{"formula": "In7Ge5Sb14Se74 glass", "xc": "r²SCAN+rVV10", "remark": "a learned potential made the glass", "mass density ρm [g/cm^3]": 4.814, "elastic modulus [GPa]": 18.548, "mean coordination number ⟨r⟩": 2.607, "average bond length [Å]": 2.547, "formation energy [eV/atom]": -0.157}